Computed values

1. Fe₂Co₂Ni [I4mm], (100)-oriented surface, 3.7 Å film: DFT-PBEsol work function φ 4.39 eV
2. Ti₄SnBiN₂ [P6̄m2], neutral missing N atom, 32-atom cell, from the pure elements: hybrid DFT (HSE06) (remark: doubtful: it includes the strain energy of another functional's geometry) formation energy E_f 4.37 eV
3. Ca₂MgWN₄ [Pmn2₁]: DFT (r2SCAN) theoretical direct band gap 3.104 eV
4. LaNi₄Cu [F4̄3m], Co-on-Cu substitution, 1 in 4: DFT (r2SCAN) DOS within ~0.4 eV of EF 0.927 states/eV per atom, spin polarization ratio near the Fermi energy -50.17 %, total magnetization of the cell 8.051 Bohr magnetons, maximum spin magnetic moment on a single atom 2.006 Bohr magnetons